First-principles data

Crystal & Symmetry & Case & Theory & Result \\
\hline
triclinic Pt$_3$Co$_3$ReMn$_2$V$_3$ & P$\bar{1}$ & biaxially strained by -0.75% in the (100) plane & PBEsol+DMFT & largest long-lived d-shell local moment in the paramagnetic state 1.755 μB; maximum short-time (τ = 0) d-shell moment 2.584 μB; ratio of the quasiparticle effective mass to the band mass 2.679 \\
hexagonal In$_3$Co$_3$Ni$_2$ & P$\bar{6}$2m & - & PBEsol+DMFT & largest long-lived d-shell local moment in the paramagnetic state 1.129 μB; maximum short-time (τ = 0) d-shell moment 1.667 μB; ratio of the quasiparticle effective mass to the band mass 3.535 \\
orthorhombic SnVO$_4$ & Pmn2$_1$ & - & PBEsol+DMFT & largest long-lived d-shell local moment in the paramagnetic state 0.969 μB; maximum short-time (τ = 0) d-shell moment 1.548 μB \\
trigonal Re$_2$NbS$_4$Se$_2$ & P3m1 & - & PBEsol+DMFT & largest long-lived d-shell local moment in the paramagnetic state 0.222 μB; maximum short-time (τ = 0) d-shell moment 1.712 μB; ratio of the quasiparticle effective mass to the band mass 1.052 \\
rhombohedral VZrHfS$_6$ & R3 & using the HfZrVSe$_6$ cell parameters & PBEsol+DMFT & largest long-lived d-shell local moment in the paramagnetic state 1.094 μB; maximum short-time (τ = 0) d-shell moment 1.883 μB; ratio of the quasiparticle effective mass to the band mass 2.086 \\
tetragonal CuPt$_4$Co$_3$ & P4/mmm & - & PBEsol+DMFT & largest long-lived d-shell local moment in the paramagnetic state 1.499 μB; maximum short-time (τ = 0) d-shell moment 1.891 μB; ratio of the quasiparticle effective mass to the band mass 3.145 \\
Pt4Co4Ga & I4/mmm & - & PBEsol+DMFT & largest long-lived d-shell local moment in the paramagnetic state 1.089 μB; maximum short-time (τ = 0) d-shell moment 1.716 μB; ratio of the quasiparticle effective mass to the band mass 2.636 \\
monoclinic Ta$_2$CrFeRu$_2$ & C2/m, #12 & - & PBEsol+DMFT & largest long-lived d-shell local moment in the paramagnetic state 0.934 μB; maximum short-time (τ = 0) d-shell moment 2.043 μB; ratio of the quasiparticle effective mass to the band mass 1.544 \\
monoclinic Fe$_8$P$_2$Sb$_5$As & Cm & - & PBEsol+DMFT & largest long-lived d-shell local moment in the paramagnetic state 0.758 μB; maximum short-time (τ = 0) d-shell moment 1.795 μB; ratio of the quasiparticle effective mass to the band mass 2.155 \\
rhombohedral Ni$_3$IrZr$_2$ & R$\bar{3}$m & - & PBEsol+DMFT & largest long-lived d-shell local moment in the paramagnetic state 0.070 μB; maximum short-time (τ = 0) d-shell moment 1.052 μB; ratio of the quasiparticle effective mass to the band mass 1.206 \\
RuCoNi2Si8 & R-3m & at 9 GPa & PBEsol+DMFT & largest long-lived d-shell local moment in the paramagnetic state 0.047 μB; maximum short-time (τ = 0) d-shell moment 1.325 μB; ratio of the quasiparticle effective mass to the band mass 1.050 \\
tetragonal NiCoZr$_2$Sb$_2$ & P$\bar{4}$m2 & using the Zr$_2$CoNiBi$_2$ cell parameters & PBEsol+DMFT & largest long-lived d-shell local moment in the paramagnetic state 0.103 μB; maximum short-time (τ = 0) d-shell moment 1.377 μB; ratio of the quasiparticle effective mass to the band mass 1.082 \\
MnTiF6 & Fm-3m & -1.5% biaxial strain in the (111) plane, other dimensions held & PBEsol+DMFT & largest long-lived d-shell local moment in the paramagnetic state 4.883 μB; maximum short-time (τ = 0) d-shell moment 4.894 μB \\
tetragonal HgNi$_2$Co & P4/mmm & - & PBEsol+DMFT & largest long-lived d-shell local moment in the paramagnetic state 1.540 μB; maximum short-time (τ = 0) d-shell moment 1.828 μB \\
orthorhombic Al$_5$Fe$_6$Ge & Cmmm & - & PBEsol+DMFT & largest long-lived d-shell local moment in the paramagnetic state 0.562 μB; maximum short-time (τ = 0) d-shell moment 1.729 μB; ratio of the quasiparticle effective mass to the band mass 1.606 \\
YFeIrSi2 & I-4m2 & +1% biaxial strain in the (001) plane & PBEsol+DMFT & largest long-lived d-shell local moment in the paramagnetic state 0.254 μB; maximum short-time (τ = 0) d-shell moment 1.696 μB; ratio of the quasiparticle effective mass to the band mass 1.230 \\